Calculated properties

the (11-20) rhombohedral Al5P3AsSb surface (R3m, #160) (thickness t = 8.0 Å) was studied in DFT (PBEsol), where its surface energy equals 0.75 J/m^2. A substitutional aluminum impurity at the gallium site (site 2 of 3) in orthorhombic Y2Pt3PdGa4 (C222, #21) (site fraction 1/12) was studied in r2SCAN meta-GGA, where its a equals 5.837 angstrom, its lattice parameter b equals 5.848 angstrom, its c-axis length equals 10.71 angstrom, its mean dopant–neighbour distance over the 4 closest atoms equals 2.525 angstrom and its volumetric strain based on volume per atom equals -0.070 %.